{"compound": "Mo6Co5Si2", "space_group": "C2/m", "method": "r²SCAN", "incompressibility [GPa]": 254}